First-principles data

Task: estimate the GGA-PBEsol result for an anatase cell of 8 TiO2 units in which beryllium replaces 1 of the titanium atoms and 1 oxygen atom is missing (stress-free P1 structure, lowest-energy arrangement identified, parent anatase axes, a ≤ b) (remark: not checked against measurements).
Answer: lattice parameter a 3.716 angstrom, lattice parameter b 3.802 angstrom, length of lattice vector c 9.551 angstrom, Vf.u. 33.70 Å3 and maximum deviation of the cell angles from 90° 2.5 deg

Q: What does r²SCAN give for the 24 In atoms in low-density non-crystalline InGaZnO4 (mass density 5.24 g/cm³) (defect-free, melt-quenched sample 6) (remark: not checked against measurements; a learned potential made the glass)?
A: The mean initial-state In 1s BE shift of the 16 atoms with 5 O nearest neighbors (vs. the overall In mean) is 0.06 eV and the mean initial-state In 1s BE shift of the 8 atoms with 6 O nearest neighbors (vs. the overall In mean) is -0.13 eV.

Q: What does CCSD(T)//ωB97X-D3(BJ) give for gaseous IrF4 (name: iridium tetrafluoride) (remark: not checked against measurements; a large triples correction; a ground state's spin is unsure)?
A: The adiabatic ionization energy is 12.15 eV.

Q: What does r²SCAN-D4//ωB97X-D3(BJ) give for the gas-phase electron-impact dissociative ionization MoH2F + e⁻ → H⁺ + MoHF + 2e⁻ (remark: not checked against measurements)?
A: The thermochemical onset at 0 K is 16.17 eV.

Q: What does PBEsol + dilute-defect thermodynamics give for silicon on the ruthenium site in Ru2Si (space group Pnma) (crystallographic site, multiplicity 4, oriented site-symmetry symbol .m., lowest-energy form of this kind found) (remark: not checked against measurements)?
A: The effective formation energy at 300 °C in the stoichiometric crystal is 1.04 eV, the Arrhenius formation energy at 300 °C in Ru-rich material (0.2 at.% excess Ru) is 2.07 eV and the Arrhenius formation energy at 300 °C in Si-rich material (0.2 at.% excess Si) is 0.00 eV.

Task: estimate the DD-PBE0 result for the Cl_O defect in a-In-Ga-Zn-O with a cation ratio of In:Ga:Zn = 3:2:1 (original O coordination: 1 Ga at 1.88 Å, 1 Zn at 1.98 Å, 2 In at 2.36 and 2.58 Å, electron chemical potential at the CBM, referred to half a molecule each of Cl2 and O2) (remark: a learned potential made the glass; not checked against measurements; one site in one model; includes a lasting rearrangement of the glass).
Answer: formation energy in charge state -1 2.50 eV

Q: What does optB88-vdW//rev-vdW-DF2 give for Ti(N(CH3)2) adsorbed on Si-terminated TiSi(210) (axes b < c < a) (remark: the same calculation in rev-vdW-DF2 missed its lab check)?
A: The formation energy relative to Ti(s), CH4(g), NH3(g) and H2(g) is 1.18 eV.

Q: What does r²SCAN give for an interfacial O vacancy in the SiO2/Si(001) model 2 (1.4 Å into the Si from interface 1, total charge 0, reaction: Si-Si + HF → Si-F + H-Si) (remark: one path at one site in one model; may include a change elsewhere in the stack; only H's modes are counted; not checked against measurements)?
A: The change in forward barrier height due to zero-point energy, for hydrogen is -0.184 eV, the ΔZPE of the forward barrier for D is -0.130 eV, the zero-point contribution to the barrier of the back reaction with hydrogen is -0.095 eV, the ΔZPE of the reverse barrier with deuterium is -0.067 eV, the reaction ZPE change, products minus reactants, with ¹H is -0.088 eV and the ZPE(final state) − ZPE(initial state), D isotope is -0.063 eV.